{"compound": "USb (uranium monoantimonide)", "space_group": "Pm-3m, cubic", "method": "MGGAC", "calculated band gap [eV]": 0.0, "experimental value": "USb (NaCl type, Fm-3m): band gap 0 eV (metallic, no gap)"}
{"compound": "scandium aluminum nitride Sc5AlN6", "space_group": "Pmmm, orthorhombic", "system": "neutral O at an interstitial site (O_i), 48-atom supercell, referenced to the pure elements", "method": "LDA", "remark": "doubtful: it includes the strain energy of another functional's geometry", "formation energy [eV]": -1.0}
{"compound": "K3OBr", "space_group": "P4/mbm, tetragonal", "system": "(101) face, 10.6-Å-thick slab", "method": "HSE06", "calculated band gap [eV]": 1.5}
{"compound": "Rb3TlTa2S2Br10", "space_group": "Pmm2", "method": "PET-MAD-S 1.6 (machine-learned potential)", "remark": "doubtful: the cell and its end members may not have kept one structure", "energy of mixing from Tl2TaSBr5 and Rb2TaSBr5 in the I4mm structure [meV/atom]": -2.103}